Simulation summary

| Compound | System | Method | Remark | Ferroelectric switching barrier [meV per formula unit] | Energy difference between the reversed and initial states at fixed dopant positions [meV per formula unit] | Spontaneous polarisation along c, taken as half the switched charge [μC/cm²] |
|---|---|---|---|---|---|---|
| o-Hf0.5Zr0.5O2 (Pca2₁, polar) with 1.56% of O sites vacant and uncompensated | ε = -2% (biaxial), (001) film, Hf16Zr16O63 SQS supercell, uniform P reversal, oxygen moving across the cation planes via a Pbcm structure | DFT-LDA | not checked against measurements | 120.9 | 0.1 | 65.8 |
| wurtzite-structure AlN with 16.7% of its cation sites occupied by In | (0001) film, -1% biaxial strain, Al40In8N48 SQS cell, homogeneous polarization switching via the h-BN-like structure | DFT-LDA | not checked against measurements | 569.4 | 0.3 | 137.0 |